{"formula": "AgLaOS", "sg": "P3m1, #156", "case": "+3.6% uniaxial strain along [1-100], other dimensions held", "xc": "PET-OMAD-S (machine-learned potential)", "strain energy E_s [meV atom⁻¹]": 10.72, "uniaxial stress σ (positive in tension) [GPa]": 3.847}